First-principles data

When L12 AuCu3 is calculated with PBEsol, the electronic DOS in a window of about ±0.2 eV centered on the Fermi energy is 0.282 states/eV per atom.
When Zr3Mn3Sn2 (P-6m2) is calculated with PBEsol, the electronic DOS in a window of about ±0.2 eV centered on the Fermi energy is 0.964 states/eV per atom, the electron spin polarization in an energy window around EF is -12.29 % and the largest local spin magnetic moment μ_spin is 3.268 Bohr magnetons.
When GST-124 (R-3m) is calculated with TPSS, the electronic DOS in a window of about ±0.2 eV centered on the Fermi energy is 0.337 states/eV per atom.
We ran r²SCAN on VMn2Tl (Fm-3m) (using the VMn2Al cell parameters) (remark: doubtful) and found that its electronic DOS in a window of about ±0.2 eV centered on the Fermi energy is 0.560 states/eV per atom, its mean carrier speed at the Fermi energy is 3.651 10⁵ m/s, its electron spin polarization in an energy window around EF is -15.40 %, its G_VRH is 48.35 GPa, its Young's modulus (Voigt–Reuss–Hill average) is 133.3 GPa and its elastic constant C11 is 203.6 GPa.